According to HSE06, the (110) face of cubic MnRuNiGa in F4̄3m, No. 216 (8.3 Å film) has a net magnetic moment of 1.1 μB/atom.
At the HSE06 level, AlInB8P6Sb4 in Pm shows an onset of strong absorption (10 per μm) of 3.123 eV, a reflectance at 589 nm of 29.57 %, a refractive index at 589 nm of 3.383, an extinction coefficient at 589 nm of 0.047, a refractive index at 193 nm of 2.152 and an extinction coefficient at 193 nm of 3.460.
According to HSE06, the (101) face of tetragonal NbNi in P4/mmm, No. 123 (13.2 Å film) has a work function of 4.6 eV.
According to rVV10, a sheet of Sn2PtS6 in C2/m (1 layer) has a cleavage energy of 0.4 J/m2.
At the r2SCAN level, orthorhombic MgSc₃In in Cmcm, No. 63 shows a formation energy of -0.3 eV/atom.
According to r2SCAN, a neutral vacancy on the F sublattice (next to 2 Ca) in tetragonal Cs₄CaF₅ in I4/m, No. 87 (30-atom cell) has a mean outward shift of the defect site's first shell of neighbours of 0.006 Å and a largest shift of a host atom of 0.100 Å.
At the r2SCAN level, cubic MgPt₃ in Pm3̄m, No. 221 shows a bulk modulus of 206 GPa.
At the vdW-DF3-opt2 level, Bi substituting for Si in Ta4SiSe8 in F-43m (1 in 4) (remark: doubtful: it includes the strain energy of another functional's geometry) shows a substitution energy of 0.0 eV.
At the rVV10 level, a sheet of Cu2MoSe4 in I-42m (1 layer) shows a formation energy of -0.2 eV/atom.
According to HSE06, the (10-11) surface of Au4Zn in R-3m (10.0 Å film) has a computed band gap of 0.0 eV.
At the r2SCAN level, the (010) face of orthorhombic copper germanium selenide (11.7 Å film) shows a mean distance to the nearest neighbour of 2.348 Å, a distance between the film's outermost nuclei of 9.975 Å and a shortest distance between two atoms of 2.323 Å.
At the r2SCAN level, a neutral vacancy on the Mn sublattice (site 1 of 2) in monoclinic SrMnBi₂ in C2, No. 5 (32-atom cell) (remark: doubtful: the moment doesn't fit the electron count, so bands are partly filled on this k-mesh) shows a net spin moment of the cell of 3.529 μB and a largest spin moment on one atom of 4.067 μB.